{"compound": "hafnium(III) nitride", "space_group": "Fm-3m", "system": "hydrogen interstitial defect, in equilibrium with H₂ at 1 bar, compound phases excluded", "method": "r2SCAN", "remark": "not checked against measurements", "log10 of the solubility in H atoms per host atom (100 °C)": -23.7, "log10 of the solubility in H atoms per host atom (400 °C)": -14.8, "log10 of the solubility in H atoms per host atom (800 °C)": -10.7}
{"compound": "rhodium monosilicide", "space_group": "Pnma", "system": "hydrogen interstitial defect, in equilibrium with H₂ at 1 bar, compound phases excluded", "method": "r2SCAN+rVV10 on rescaled r2SCAN geometries", "remark": "not checked against measurements", "log10 of the solubility in H atoms per host atom (100 °C)": -12.2, "log10 of the solubility in H atoms per host atom (400 °C)": -8.3, "log10 of the solubility in H atoms per host atom (800 °C)": -6.4}